- Mo2NbLa2TlO12 (space group P-1): G0W0 with spin-orbit coupling theoretical band gap 4.96 eV
- Ta3MgN4 (space group P63/mmc), (0001) surface: r2SCAN meta-GGA surface energy σ 2.73 J/m2
- beta-PbO2 (space group P42/mnm): time-dependent r²SCAN main peak position of the TDDFT energy-loss function 19.2 eV
- Zn4SbTe2I (space group I-42m), temperature: 300: Boltzmann equation in PET-MAD, on a structure that the potential relaxed and DFT didn't proportion of lattice thermal conductivity due to interband phonon tunnelling at 300 K (Boltzmann transport, machine-learned interatomic potential) 3.80 %, 4-phonon scattering normalised by total scattering for heat-transporting modes at 300 K (phonon Boltzmann equation, MLFF) 12.5 %, phonon mean free path at 50% cumulative lattice thermal conductivity at 300 K (BTE, machine-learning potential) 76.8 nm, lattice thermal conductivity along the a axis at 300 K from the Boltzmann transport equation with a machine learning interatomic potential 2.96 W/m-K, lattice thermal conductivity κ_b at 300 K from BTE calculations with an ML potential 2.96 W/m-K, κ_L,c(300 K) from MLIP + phonon BTE 2.82 W/m-K
- TaTi3S6 (space group R-3): r2SCAN meta-GGA magnetic moment 0.00 Bohr magnetons per atom
- MgZrSb (space group I4/mmm): the bands' velocities (r²SCAN, with PBEsol's spin-orbit correction) unscreened plasma frequency (r2SCAN, spin-orbit corrected where applicable) 4.33 eV
- MoVSc2C4 (space group R-3m): isotropic Eliashberg theory in PBEsol superconducting critical temperature T_c from the isotropic Eliashberg equations 1.0 K
- Ga3BN4 (space group Cm): HSE06 hybrid DFT theoretical direct gap E_g^dir 3.67 eV, bandgap calculated with spin–orbit coupling (SOC) 3.67 eV, volumetric mass density 5.79 g/cc, energy above the lowest-energy combination of other phases 281 meV/atom
- Sc2Zn2O5 (space group R3m): r2SCAN meta-GGA percentage of the positive CTE contribution offset by negative-Grüneisen modes at 300 K (r2SCAN) 10 %, fully quasi-harmonic mean linear thermal expansivity at T = 300 K computed with r2SCAN 6.0 ppm/°C
- BeOsGe (space group I4mm), (211) surface: r2SCAN meta-GGA (remark: may be polar) surface energy σ 2.21 J/m2
- PdCa9 (space group P-3m1): r2SCAN meta-GGA K_0 19 GPa
- chalcopyrite AlCuSe2 (space group I-42d): HSE06 hybrid DFT density of states effective mass of holes calculated with the HSE06 hybrid functional 0.71 m0, electron density-of-states effective mass (HSE06) 0.16 m0, N_v*K* for holes (HSE06) 0.9, smallest principal hole effective mass (HSE06) 0.58 m0, maximum effective mass of holes over all directions with the HSE06 hybrid functional 0.92 m0, minimum vertical separation between the two highest valence bands near the VBM (HSE06) 0.10 eV
- Nb4TaScS18 (space group Pm): vdW-DF-cx volumetric mass density 4.41 g/cc, energy above the lowest-energy combination of other phases 27 meV/atom, electronic density of states at the Fermi level N(E_F) 0.19 per eV per atom
- VSi2 (space group Fddd), spin-orbit: if heavy: linear response in r²SCAN total EPC strength 0.27
- Mg6NiC3 (space group Ia-3): r2SCAN meta-GGA volumetric mass density 2.56 g/cc, energy above the lowest-energy combination of other phases 594 meV/atom, cohesive energy of the solid 3.22 eV atom⁻¹, electronic density of states at the Fermi level N(E_F) 0.58 per eV per atom
- HgIn2Te2 (space group P21/m), (012) surface: r²SCAN+rVV10 workfunction 4.51 eV
- UDy6O12 (space group P21/c): r2SCAN meta-GGA shear modulus μ 68 GPa, elastic modulus (E) 176 GPa
- MnCo3 (space group Fm-3m), (331) surface: r2SCAN meta-GGA surface energy σ 2.44 J/m2
- AlLiGe2Si5As2 (space group P3m1): HSE06 hybrid DFT theoretical band gap 0.00 eV
- PbCs2Si (space group I41/a): HSE06 hybrid DFT theoretical band gap 1.26 eV
- BiNaTeSe (space group F-43m): derived from AMSET without the carriers' screening of phonons (r²SCAN's bands fitted to HSE06's, with spin-orbit coupling), and from the phonons' Boltzmann equation (r²SCAN+rVV10) p-type zT_max at 900 K with κ_lat extrapolated from 300 K 1.01
- PtGeO4 (space group Cmmm): r2SCAN meta-GGA volumetric mass density 9.07 g/cc, energy above the lowest-energy combination of other phases 41 meV/atom, cohesive energy of the solid 4.67 eV atom⁻¹
- Ga2Cu2Co (space group I4/mmm), (112) surface: r2SCAN meta-GGA surface energy σ 1.44 J/m2
- Nb4TaC5 (space group I4/m), spin-orbit: if heavy: Eliashberg theory (on r²SCAN's linear response, with PBEsol's spin-orbit correction) superconducting critical temperature T_c from the isotropic Eliashberg equations 15.5 K, r2SCAN superconducting critical temperature from the anisotropic Eliashberg equations with any spin–orbit coupling (SOC) correction applied 15.8 K, total EPC strength 1.00, α²F-weighted log-average phonon energy from r2SCAN, including any correction for SOC 23.8 meV, r2SCAN electronic specific heat coefficient γ, including any spin-orbit correction 16.14 mJ/(mol K²), intrinsic London penetration depth from r²SCAN, with any correction for spin-orbit coupling 38 nm
- Sn4InSb7 (space group P3m1): r²SCAN+rVV10 ⟨ε_2^inter⟩ (λ = 800–2500 nm) 10.1, spectrally averaged (700–1350 nm) volume-normalised absorption of a small nanosphere in water 2.5 μm² per μm³, spectrally averaged (400–700 nm) volume-normalised absorption of a small nanosphere in water 9.2 μm² per μm³
- FeMgF4 (space group Cmmm), temperature: 300: Boltzmann equation in r²SCAN+U mean phonon Γ/ω (r2SCAN+U, 300 K) 2.3 %, off-diagonal share of the phonon thermal conductivity at 300 K in an r2SCAN+U BTE calculation 4.15 %
- Mg4Pt4GeSb3 (space group P-43m): r²SCAN+rVV10, for the best-conducting or the mean polarisation lowest plasmon energy (best-conducting or mean polarization) 2.37 eV
- TcMo4Si3 (space group I4/mcm), spin-orbit: if heavy: anisotropic Eliashberg theory in r²SCAN r2SCAN superconducting critical temperature from the anisotropic Eliashberg equations with any spin–orbit coupling (SOC) correction applied 6.3 K
- TiPtCdCuO6 (space group P2221), temperature: 300: r²SCAN+rVV10 four-phonon scattering fraction for heat-carrying modes at 300 K from the Boltzmann transport equation with r2SCAN 12.1 %, κ-weighted median phonon MFP (r2SCAN, BTE, 300 K) 24.9 nm
- MoNF (space group P63mc): HSE06 hybrid DFT (remark: without spin-orbit coupling) theoretical band gap 0.00 eV
- Na2PdTeS (space group Cm), element: Na: r²SCAN-L mean shielding of ²³Na 537.9 ppm, spread of ²³Na's shielding between its sites 6 ppm
- Ir2B (space group Pnnm): r2SCAN meta-GGA V/N 12.2 A^3/atom